CuInHfS3 in Cmcm (temperature: 900, bands: hse06, carriers: electrons, doping: 19) was studied in AMSET without the carriers' screening of phonons (r2SCAN's bands fitted to HSE06's, with spin-orbit coupling), where its mobility of electrons at 900 K by AMSET equals 4 cm²/(V s), its mobility of electrons at 900 K by AMSET along the second-best axis equals 1 cm²/(V s), its share of polar phonons in the pure crystal's scattering of electrons at 900 K equals 96 %, its rate at which polar phonons scatter electrons in the pure crystal at 900 K equals 605.8 per ps, its mobility with 10¹⁹ electrons per cm³ at 900 K by AMSET equals 4 cm²/(V s) and its conductivity with 10¹⁹ electrons per cm³ at 900 K by AMSET equals 6 S/cm. Within DFT (PBEsol), orthorhombic Co3FeNi4 in #38 is found to have a mean spin polarisation of a current that phonons alone scatter of 94 %, a largest spin polarisation along any direction of a current that phonons alone scatter of 95 %, a size of the mean spin polarisation of a current that phonons alone scatter of 94 % and a phonon-limited resistivity at 300 K along the best direction of 2.24 μΩ cm.